Formula; Symmetry; System; Method; Near-Fermi-level density of states (DOS, window half-width ≈ 0.2 eV) [states/eV per atom]; Average v_F [10⁵ m/s]
Sn2GeSi; P3m1, trigonal; +1.5% biaxial strain in the (11-20) plane, other dimensions held; DFT-LDA; 0.254; 4.425